First-principles data

According to r²SCAN, Na6Si2O7 (C2/m) has a first-shell ⟨d⟩ at the Na site of 2.280 Å.